Calculated properties

- Ca5 Mn1 O6 in C2/m: r2SCAN+U bulk elastic modulus 122 GPa
- Cu3 Si2 Sr1 in P6/mmm, spin-orbit: if heavy: anisotropic Eliashberg theory in r2SCAN anisotropic Eliashberg T_c (r2SCAN, with any spin-orbit correction) 2.1 K
- Si4 Zr5 in P4₁2₁2: r²SCAN width of the hyperbolic energy window 0.00 eV, CIELAB chroma 4, L* 75, a* (+ red, − green) -2, b* component in CIE L*a*b* color space 3, lowest principal plasma energy 1.56 eV
- Bi6TiO8(PO4)2 in C2: r2SCAN with independent particles and HSE06's gap, at long wavelengths static birefringence Δn (IPA) 0.056, n(0) (IPA) 2.13